Calculated properties

SrIr2As2 [I4/mmm], (100) surface, 8.1 Å film | r2SCAN+SOC | work function φ 3.83 eV